Computed values

HSE gives BaRhIrGe2 (I-4m2) a calculated band gap of 0.00 eV.